MACE-MPA-0 (machine-learned potential) run on cubic Cs₂FeCdSi₆N₆ (Fm3̄m, #225) finished: frequency of the lowest Γ-point optical mode (negative values denote imaginary frequencies) = -114.5 cm-1
PBEsol run on trigonal TaSiCSn (P3m1, #156), at 10 GPa finished: theoretical bandgap = 0.00 eV